Computed values

ZnMnBr$_4$ (R$\bar{3}$m) by r²SCAN+U+rVV10 => V/N 26 Å³ per atom
OsNCl4 (Cmc21) by r²SCAN => V/N 27 Å³ per atom
CaBiO2I (I4mm) by r²SCAN+rVV10 => V/N 21 Å³ per atom
HfIrSn (P$\bar{6}$2m) by GGA-PBE => V/N 19 Å³ per atom